{"compound": "ZrVN₂", "space_group": "P4/mmm", "system": "at the lattice parameters of ZrTiN₂", "method": "DFT (PBE)", "elastic constant C12 [GPa]": 167.7, "elastic constant C13 [GPa]": 83.56, "elastic constant C33 [GPa]": 482.4, "elastic constant C44 [GPa]": 112.9, "largest spin moment on one atom [μB]": 1.428, "Poisson's ratio (Hill average)": 0.240}
{"compound": "Nb₂VSi₆", "space_group": "C222", "method": "DFT (PBEsol)", "density of states within about 0.2 eV of the Fermi level [states/eV per atom]": 0.447}